Within r²SCAN, an O atom (bonded to 1 In, 1 Ga and 1 Zn; 2.60 Å from the defect) at an O vacancy holding two H (charge 0; as two H on metals; the missing O was bonded to 2 In and 1 Ga; nearest metals Ga at 1.7 Å, In at 2.0 Å, In at 2.4 Å, Ga at 3.3 Å and Zn at 3.8 Å) in low-density amorphous InGaZnO4 (4.75 g/cm³) (remark: such values missed their lab check; a learned potential made the glass) is found to have a nuclear quadrupole coupling constant C_Q of ¹⁷O of 3.83 MHz and a quadrupolar asymmetry parameter η_Q of 0.22.